DFT results

- As₆HfSc₅ (space group C2/m): DFT-r2SCAN interband ε2 (0.5 eV) 1.6, interband ε2 (0.75 eV) 4.3, interband ε2 (1 eV) 7.7, interband ε2 (1.25 eV) 9.6, interband ε2 (1.5 eV) 9.8, interband ε2 (2 eV) 12
- AuPt₅Sc₂ (space group Pbam): DFT-r2SCAN interband ε2 (0.5 eV) 26, interband ε2 (0.75 eV) 21, interband ε2 (1 eV) 14, interband ε2 (1.25 eV) 14, interband ε2 (1.5 eV) 18, interband ε2 (2 eV) 43
- Ba₂GePt (space group Amm2): DFT-r2SCAN interband ε2 (3 eV) 11, interband ε2 (5 eV) 7.3
- MgPd₃Sn₃ (space group R3̄): DFT-r2SCAN interband ε2 (3 eV) 10, interband ε2 (5 eV) 7.9
- EuOsRhSi₂ (space group I4̄m2): DFT-r2SCAN interband ε2 (3 eV) 10, interband ε2 (5 eV) 6.9
- Mg₃Pd₂Zn₄ (space group C2/m): DFT-r2SCAN interband ε2 (0.5 eV) 69, interband ε2 (0.75 eV) 43, interband ε2 (1 eV) 38, interband ε2 (1.25 eV) 35, interband ε2 (1.5 eV) 29, interband ε2 (2 eV) 16
- FrPbSb (space group C2/m): r²SCAN+rVV10 interband ε2 (3 eV) 13, interband ε2 (5 eV) 4.7
- Hf₄MnZn₃ (space group P4/mmm): DFT-r2SCAN interband ε2 (3 eV) 19, interband ε2 (5 eV) 9.4
- BaGeIn₂Pt (space group I4mm): DFT-r2SCAN interband ε2 (0.5 eV) 39, interband ε2 (0.75 eV) 19, interband ε2 (1 eV) 17, interband ε2 (1.25 eV) 15, interband ε2 (1.5 eV) 17, interband ε2 (2 eV) 21
- GaLa₆Mg₅ (space group Cmmm): DFT-r2SCAN interband ε2 (0.5 eV) 45, interband ε2 (0.75 eV) 32, interband ε2 (1 eV) 34, interband ε2 (1.25 eV) 35, interband ε2 (1.5 eV) 29, interband ε2 (2 eV) 19
- La3Zn2Al3 (space group Cmcm): DFT-r2SCAN interband ε2 (0.5 eV) 66, interband ε2 (0.75 eV) 46, interband ε2 (1 eV) 38, interband ε2 (1.25 eV) 35, interband ε2 (1.5 eV) 28, interband ε2 (2 eV) 24
- BiGe₄Te₅ (space group Immm): r²SCAN+rVV10 interband ε2 (0.5 eV) 68, interband ε2 (0.75 eV) 56, interband ε2 (1 eV) 49, interband ε2 (1.25 eV) 91, interband ε2 (1.5 eV) 91, interband ε2 (2 eV) 36